compound  symmetry  theory  result
strontium copper yttrium sulfide SrCuYS3  Cmcm  MACE-MPA-0 (machine-learned potential)  Voigt–Reuss–Hill shear modulus 25.37 GPa; Young's modulus (Voigt–Reuss–Hill average) 65.88 GPa; isotropic Poisson ratio (VRH) 0.298; longitudinal sound velocity vl (polycrystalline) 4.558 km s⁻¹; polycrystalline transverse sound velocity 2.444 km s⁻¹; Debye temperature from elastic constants 290.4 K
KRbCaZn2Se4  Cm  SevenNet-l3i5+D3(BJ) (machine-learned potential)  Voigt–Reuss–Hill shear modulus 14.22 GPa; Young's modulus (Voigt–Reuss–Hill average) 36.28 GPa; isotropic Poisson ratio (VRH) 0.275; longitudinal sound velocity vl (polycrystalline) 3.303 km s⁻¹; polycrystalline transverse sound velocity 1.839 km s⁻¹; Debye temperature from elastic constants 203.7 K
cadmium mercury zinc telluride CdHg2ZnTe4  Amm2  PET-OMat-S (machine-learned potential)  Voigt–Reuss–Hill shear modulus 14.70 GPa; Young's modulus (Voigt–Reuss–Hill average) 38.68 GPa; maximum zone-centre phonon frequency ω_max of the modelled cell 150.3 cm^-1; mixing enthalpy with respect to Amm2 Cd3ZnTe4 and Amm2 Hg3ZnTe4 2.076 meV per atom; isotropic Poisson ratio (VRH) 0.316; longitudinal sound velocity vl (polycrystalline) 2.902 km s⁻¹
TaCu3  P-6m2  MACE-MPA-0 (machine-learned potential)  Voigt–Reuss–Hill shear modulus 20.02 GPa; Young's modulus (Voigt–Reuss–Hill average) 56.80 GPa; C11 147.6 GPa; C12 137.0 GPa; C13 68.19 GPa; C33 202.9 GPa
GeSnSeTe  R-3m  PET-OMat-S (machine-learned potential)  Voigt–Reuss–Hill shear modulus 27.06 GPa; Young's modulus (Voigt–Reuss–Hill average) 67.72 GPa; C11 78.28 GPa; C12 21.49 GPa; C13 34.90 GPa; C33 69.76 GPa
Nb-Mo-Cu-Al compound NbMoCuAl5  Pmm2  MACE-MPA-0 (machine-learned potential)  Voigt–Reuss–Hill shear modulus 83.95 GPa; Young's modulus (Voigt–Reuss–Hill average) 213.4 GPa; isotropic Poisson ratio (VRH) 0.271; longitudinal sound velocity vl (polycrystalline) 7.044 km s⁻¹; polycrystalline transverse sound velocity 3.947 km s⁻¹; Debye temperature from elastic constants 531.3 K
RhClIBr  C2  optB88-vdW  Voigt–Reuss–Hill shear modulus 10.26 GPa; Young's modulus (Voigt–Reuss–Hill average) 26.66 GPa; maximum zone-centre phonon frequency ω_max of the modelled cell 280.8 cm^-1; isotropic Poisson ratio (VRH) 0.299
beryllium zinc cadmium sulfide Be2ZnCdS4  Pm  PBEsol  Voigt–Reuss–Hill shear modulus 39.13 GPa; Young's modulus (Voigt–Reuss–Hill average) 100.9 GPa; isotropic Poisson ratio (VRH) 0.289; longitudinal sound velocity vl (polycrystalline) 5.874 km s⁻¹; polycrystalline transverse sound velocity 3.199 km s⁻¹
Fe-Ir compound FeIr5  Cmmm  PET-OMat-S (machine-learned potential)  Voigt–Reuss–Hill shear modulus 184.8 GPa; Young's modulus (Voigt–Reuss–Hill average) 422.6 GPa; isotropic Poisson ratio (VRH) 0.143; longitudinal sound velocity vl (polycrystalline) 4.711 km s⁻¹; polycrystalline transverse sound velocity 3.040 km s⁻¹; Debye temperature from elastic constants 411.5 K
MgZnO2  P-4m2  PET-OMAD-S (machine-learned potential)  Voigt–Reuss–Hill shear modulus 42.15 GPa; Young's modulus (Voigt–Reuss–Hill average) 114.0 GPa; C11 206.1 GPa; C12 72.61 GPa; C13 114.0 GPa; C33 149.5 GPa
AuCuIn2O4  P-6m2  PBEsol  Voigt–Reuss–Hill shear modulus 35.61 GPa; Young's modulus (Voigt–Reuss–Hill average) 98.24 GPa; C11 176.4 GPa; C12 80.00 GPa; C13 111.5 GPa; C33 339.5 GPa
GaZn2SbSO5  P1  MACE-MPA-0+D3(BJ) (machine-learned potential)  Voigt–Reuss–Hill shear modulus 51.80 GPa; Young's modulus (Voigt–Reuss–Hill average) 136.8 GPa; isotropic Poisson ratio (VRH) 0.321; longitudinal sound velocity vl (polycrystalline) 5.783 km s⁻¹; polycrystalline transverse sound velocity 2.971 km s⁻¹; Debye temperature from elastic constants 429.3 K